{"formula": "zinc-blende silicon carbide", "case": "Si-site Li (LiSi), charge -1, 2 unpaired electrons", "xc": "DFT-r2SCAN", "remark": "rough, as its electronic state depends on the k-points", "displacement of Li from the lattice site [Å]": 0.07}